Simulation summary

1. Al2O3 film on (0001)-oriented 4H-SiC, O atom (bonded to 3 Al at 1.80 to 1.95 Å; 4.8 Å from the defect's centre; 4.0 Å into the amorphous Al2O3 from the interface at the C face (000-1) of 4H-SiC) at an O vacancy (charge -1; spin moment 1 μB; 1.8 Å into the amorphous Al2O3 from the interface at the C face (000-1) of 4H-SiC) in a stack: r2SCAN ΔSCF on HSE06 geometries (remark: atoms' shifts narrowly missed their lab check; one small model of the interface; the mean of any spin-split line) O 1s chemical shift from the average binding energy in the bulk-like region of the amorphous Al2O3 in the absence of the defect -0.27 eV
2. amorphous oxide of Ga and Zn in the atomic ratio 5:1, O atom (of a hydroxyl; neighbours Ga at 1.84 Å (which has 4 O), Zn at 2.08 Å (4 O); H at 0.981 Å; 0.98 Å from the defect) at interstitial H (charge +1; as a hydroxyl; nearest metals Ga at 2.4 Å, Zn at 2.5 Å, Ga at 3.0 Å, Ga at 3.1 Å and Ga at 3.2 Å): LAK ΔSCF on r2SCAN geometries (remark: a learned potential made the glass; without the cell's charged background, about 0.2 eV higher per unit of positive charge) core-electron binding energy shift ΔCEBE of O 1s from the O mean in the defect-free film 1.75 eV
3. amorphous SiO2 with 4.1 OH per nm², O atom (in BHO; bonded to H and B; accepting an H bond from O, donating an H bond to O) of the adsorbed product of the step O-H* + O-B(OH)2* → (O)2B(OH)* + H2O (earlier: BCl3 binds at O-H and loses Cl as HCl, then H2O replaces the grafted group's Cl with OH, releasing HCl (twice)), coverage 0.69 per nm²: r2SCAN ΔSCF on r2SCAN+rVV10 geometries (remark: not checked against measurements; one small patch, and a learned potential made the glass; the surface is metastable, as it has a lower form; the product may have lower forms) O 1s XPS peak shift in binding energy, referenced to O with 2 bonded H neighbours in H2O vapour -1.05 eV, initial-state contribution to the O 1s core-level shift relative to O bonded to 2 H in gas-phase H2O 0.86 eV, O 1s BE shift due to final-state effects, referenced to O with 2 bonded H neighbors in H2O vapor -1.91 eV
4. amorphous oxide of In and Ga in the atomic ratio 2:1, O atom (of a hydroxyl; neighbours In at 2.11 Å (which has 5 O), Ga at 2.18 Å (5 O), In at 2.29 Å (5 O); H at 0.978 Å; 0.98 Å from the defect) at interstitial H (charge -1; as a hydroxyl; nearest metals Ga at 2.5 Å, In at 2.6 Å, In at 2.7 Å, Ga at 2.8 Å and In at 3.5 Å): r2SCAN ΔSCF (remark: a learned potential made the glass; it may ionize in a larger cell; metals trap two of the electrons, and in HSE06 such forms are almost never as stable as charge +1; without the cell's charged background, about 0.2 eV higher per unit of positive charge) core-electron binding energy shift ΔCEBE of O 1s from the O mean in the defect-free film 1.55 eV
5. amorphous multicomponent oxide with In, Ga and Zn cations in a mole ratio of 1:3:2, O atom (neighbours Zn at 1.93 Å (which has 5 O), Ga at 1.94 Å (3 O), Zn at 2.10 Å (4 O), Zn at 2.10 Å (4 O); 3.27 Å from the defect) at an O vacancy (charge 0; the missing O was bonded to 2 Ga and 2 Zn; nearest metals Zn at 1.5 Å, Ga at 1.5 Å, Zn at 2.3 Å, Ga at 2.3 Å and Ga at 3.5 Å): LAK ΔSCF on r2SCAN geometries (remark: not checked against measurements; a learned potential made the glass) core-electron binding energy shift ΔCEBE of O 1s from the O mean in the defect-free film -0.42 eV
6. amorphous oxide of Ga and Zn in the atomic ratio 1:2, O atom (neighbours Zn at 1.85 Å (which has 3 O), Zn at 1.94 Å (4 O), Zn at 1.99 Å (5 O), Zn at 2.48 Å (5 O)), pristine, quenched model 4: r2SCAN ΔSCF (remark: not checked against measurements; a learned potential made the glass) core-electron binding energy shift ΔCEBE of O 1s from the O mean in the defect-free film -0.22 eV
7. HfZrO4 in Pc, #7, aluminum dopant on a hafnium site complexed with a lanthanum dopant on a hafnium site (Al_Hf–La_Hf), polar orthorhombic phase, Hf and Zr in alternate (001) planes, charge -2, atom: O with 2 Zr at 2.02 to 2.19 Å and 1 Hf at 2.05 Å, 2.9 Å from the defect: r2SCAN ΔSCF (remark: such values missed their lab check) O 1s binding energy shift with respect to the corresponding site in the pristine bulk -1.07 eV, O 1s BE shift referenced to the mean over O sites in the pristine host -0.84 eV, O 1s BE shift due to initial-state effects, relative to the same lattice site in the pristine bulk -1.01 eV, final-state contribution to the O 1s core-level shift relative to the same site in the perfect crystal -0.06 eV
8. hydroxylated h-La2O3(0001) with 10.0 OH nm⁻², surface O atom (bonded to H and 2 La, and to Ta of the adsorbate; donating an H bond to O; 0.1 Å above the adsorbate-free surface's top heavy atom) beside the adsorbed product of the step O-H* + Ta(NMe2)5 → O-Ta(NMe2)4* + HNMe2, coverage = 0.83/nm2: r2SCAN ΔSCF on r2SCAN+rVV10 geometries (remark: its lab check passed, but had no case like this; one of several forms of this termination; the surface is metastable, as it has a lower form; the substrate's O line converged slowly; the product may have lower forms; a little less sure, as it converged slowly) O 1s BE shift from the substrate signal 2.55 eV, ΔBE_final(O 1s) vs. substrate peak 1.08 eV
9. amorphous Ga-Zn oxide (Ga:Zn = 1:5), O atom (of a hydroxyl; neighbours Zn at 1.99 Å (which has 4 O), Zn at 1.99 Å (4 O), Zn at 2.03 Å (4 O); H at 0.966 Å; 0.97 Å from the defect) at an O vacancy holding two H (charge +2; as one H on metal and a hydroxyl; the missing O was bonded to 2 Ga and 1 Zn; nearest metals Ga at 1.7 Å, Zn at 2.0 Å, Ga at 2.9 Å, Zn at 3.0 Å and Ga at 3.3 Å): LAK ΔSCF on r2SCAN geometries (remark: a learned potential made the glass; without the cell's charged background, about 0.2 eV higher per unit of positive charge) core-electron binding energy shift ΔCEBE of O 1s from the O mean in the defect-free film 2.16 eV
10. nitrided SiO2 on the polar faces of 4H-SiC, O atom (bonded to 2 Si at 1.59 to 1.60 Å with an angle of 138°; 4.8 Å from the defect's centre; 5.1 Å into the amorphous SiO2 from the interface at the Si face (0001) of 4H-SiC) at an O vacancy (charge 0; 2.3 Å into the amorphous SiO2 from the interface at the C face (000-1) of 4H-SiC) in a stack: r2SCAN ΔSCF on HSE06 geometries (remark: atoms' shifts narrowly missed their lab check; one small model of the interface) O 1s chemical shift relative to the same atom in the absence of the defect -0.01 eV
11. amorphous In-Ga oxide (In:Ga = 1:2), O atom (neighbours Ga at 1.81 Å (which has 4 O), Ga at 1.87 Å (4 O), In at 2.20 Å (6 O)), defect-free, quenched sample 6: LAK ΔSCF on r2SCAN geometries (remark: not checked against measurements; a learned potential made the glass) core-electron binding energy shift ΔCEBE of O 1s from the O mean in the defect-free film 0.17 eV
12. HfO2/Si(001) interface, O atom (bonded to 1 Si at 1.59 Å and 1 Hf at 2.08 Å with an angle of 143°; 3.4 Å from the defect's centre; 1.0 Å into the amorphous HfO2 from the interface) at a Si dangling bond (backed by two Si and one O) with P in place of the Si (charge -2; 0.4 Å into the Si from the interface) in a stack: r2SCAN ΔSCF on HSE06 geometries (remark: atoms' shifts narrowly missed their lab check; one small model of the interface; includes a wider rearrangement of the stack) O 1s chemical shift relative to the same atom in the absence of the defect -1.94 eV